Q: What does MACE-MPA-0 (machine-learned potential) give for ordered Al$_{1.5}$Ga$_{0.5}$O$_3$ in R3?
A: The formation energy from the elements is -2.87 eV/atom.

Task: estimate the MACE-MPA-0 (machine-learned potential) result for B1 Hf4 Mo2 N1 in P$\bar{3}$m1.
Answer: average volume per atom 16.1 A^3/atom

Task: estimate the PET-MAD-S 1.6+D3(BJ) (machine-learned potential) result for Hg5 Pb1 S3 Se3 in Cm.
Answer: average volume per atom 28.4 A^3/atom

In experiments on GaSe (phase not stated), the formation enthalpy is -158.99 kJ/mol (298 K).
Q: What does LDA give for δ-GaSe in P6$_3$mc (remark: doubtful: it includes the strain energy of another functional's geometry)?
A: The formation energy from the elements is -0.56 eV/atom.